At the DFT-r2SCAN level, Au$_{3}$CuLa$_{2}$ (Fmmm, #69) shows a nearest neighbours (Cu–Au) of 2.56 Å and a nearest neighbours (La–Au) of 3.24 Å.

At the DFT-r2SCAN level, IrRhNb$_{2}$Ge$_{2}$ (Pm, #6) shows a nearest neighbours (Rh–Ge) of 2.56 Å, a nearest neighbours (Nb–Rh) of 2.57 Å and a nearest neighbours (Ir–Ge) of 2.58 Å.

According to DFT-r2SCAN, RhZrP (P2$_{1}$/m, #11) has a nearest neighbours (Rh–P) of 2.41 Å and a nearest neighbours (Zr–P) of 2.67 Å.

According to DFT-r2SCAN, In$_{2}$BaAs$_{2}$O$_{7}$ (R32, #155) has a nearest neighbours (As–O) of 1.78 Å, a nearest neighbours (In–O) of 1.96 Å and a nearest neighbours (Ba–O) of 2.76 Å.

At the DFT-r2SCAN level, Ir$_{5}$Nb$_{4}$Ta (P4/mmm, #123) shows a nearest neighbours (Ta–Ir) of 2.78 Å and a nearest neighbours (Nb–Ir) of 2.80 Å.

According to DFT-r2SCAN, Pd$_{4}$Ni$_{2}$As$_{3}$ (Amm2, #38) has a nearest neighbours (Ni–As) of 2.34 Å and a nearest neighbours (Pd–As) of 2.49 Å.

According to r²SCAN+rVV10, Ag$_{2}$Rb$_{3}$CsAs$_{2}$ (Pm, #6) has a nearest neighbours (Ag–As) of 2.53 Å, a nearest neighbours (Rb–As) of 3.52 Å, a nearest neighbours (Rb–Rb) of 3.60 Å and a nearest neighbours (Cs–Rb) of 3.62 Å.

At the DFT-r2SCAN level, PuK$_{3}$Si$_{2}$O$_{7}$ (Cmcm, #63) shows a nearest neighbours (Si–O) of 1.62 Å, a nearest neighbours (Pu–O) of 2.35 Å and a nearest neighbours (K–O) of 2.75 Å.

According to DFT-r2SCAN, In$_{5}$Ba$_{2}$Ge$_{3}$ (P-4m2, #115) has a nearest neighbours (In–Ge) of 2.73 Å, a nearest neighbours (Ge–Ge) of 2.78 Å, a nearest neighbours (In–In) of 2.97 Å and a nearest neighbours (Ba–In) of 3.62 Å.

According to DFT-r2SCAN, Ni$_{2}$Co$_{3}$Ta$_{2}$ (C2/m, #12) has a nearest neighbours (Co–Co) of 2.51 Å, a nearest neighbours (Ta–Co) of 2.52 Å and a nearest neighbours (Ni–Ni) of 2.56 Å.

At the DFT-r2SCAN level, AgLa$_{4}$C (C2/c, #15) shows a nearest neighbours (La–C) of 2.44 Å and a nearest neighbours (La–Ag) of 3.26 Å.

According to DFT-r2SCAN, Sc$_{4}$As$_{2}$SeS (P2/m, #10) has a nearest neighbours (Sc–As) of 2.66 Å, a nearest neighbours (Sc–S) of 2.71 Å and a nearest neighbours (Sc–Se) of 2.75 Å.